Crystal  System  Method  Remark  Result
aqueous-phase [In(C$_{5}$H$_{10}$NO$_{2}$S)(H$_{2}$O)$_{4}$]2+  pentagonal bipyramidal, singlet, ligand bound by 1 amine N, 1 carboxyl O and 1 thioether S; ligand, in any protonation state: L-methioninate  B3LYP-D4/C-PCM with 12 explicit outer waters  -  mean coordination bond length ⟨In–O(carboxyl)⟩ 2.271 Å; average bond distance between In and the amine N of the ligand 2.305 Å; mean bond length from In to the ligand's thioether S 2.706 Å; average In–OH₂ bond length 2.266 Å; n$_{HB}$ donated to outer-shell waters 9; number of hydrogen bonds accepted from outer-sphere water molecules 3
[In(C$_{2}$H$_{4}$NO$_{2}$)(OH)(H$_{2}$O)$_{3}$]⁺ dissolved in water  octahedral, singlet, ligand bound by 1 amine N and 1 carboxyl O; ligand, in any protonation state: glycinate  B3LYP-D4/C-PCM with 12 explicit outer waters  -  mean coordination bond length ⟨In–O(carboxyl)⟩ 2.204 Å; average bond distance between In and the amine N of the ligand 2.256 Å; average In–OH bond length 2.107 Å; average In–OH₂ bond length 2.244 Å; n$_{HB}$ donated to outer-shell waters 7; number of hydrogen bonds accepted from outer-sphere water molecules 5
aqueous-phase [In(C$_{2}$HO$_{4}$)(H$_{2}$O)$_{6}$]2+  pentagonal bipyramidal, singlet, ligand bound by 1 carboxyl O, protonated at carboxyl O; ligand, in any protonation state: oxalate  B3LYP-D4/C-PCM with 12 explicit outer waters  -  mean coordination bond length ⟨In–O(carboxyl)⟩ 2.272 Å; average In–OH₂ bond length 2.260 Å; n$_{HB}$ donated to outer-shell waters 12; number of hydrogen bonds accepted from outer-sphere water molecules 4
[In(C$_{4}$H$_{4}$O$_{4}$)(H$_{2}$O)$_{5}$]⁺ dissolved in water  octahedral, singlet, ligand bound by 1 carboxyl O; ligand, in any protonation state: succinate  B3LYP-D4/C-PCM with 12 explicit outer waters  -  mean coordination bond length ⟨In–O(carboxyl)⟩ 2.180 Å; average In–OH₂ bond length 2.202 Å; n$_{HB}$ donated to outer-shell waters 8; number of hydrogen bonds accepted from outer-sphere water molecules 5
aqueous [In(C2O4)(OH)(H2O)3]  octahedral, singlet, ligand bound by 2 carboxyl O; ligand, in any protonation state: oxalate  B3LYP-D4/C-PCM with 12 explicit outer waters  a structure keeps a stray imaginary mode  mean coordination bond length ⟨In–O(carboxyl)⟩ 2.193 Å; average In–OH bond length 2.092 Å; average In–OH₂ bond length 2.230 Å; n$_{HB}$ donated to outer-shell waters 6; number of hydrogen bonds accepted from outer-sphere water molecules 4
[In(C$_{4}$H$_{3}$O$_{4}$)(OH)(H$_{2}$O)$_{4}$]⁺ dissolved in water  octahedral, singlet, ligand bound by 1 carboxyl O, protonated at carboxyl O; ligand, in any protonation state: maleate  B3LYP-D4/C-PCM with 12 explicit outer waters  -  mean coordination bond length ⟨In–O(carboxyl)⟩ 2.168 Å; average In–OH bond length 2.102 Å; average In–OH₂ bond length 2.225 Å; n$_{HB}$ donated to outer-shell waters 8; number of hydrogen bonds accepted from outer-sphere water molecules 5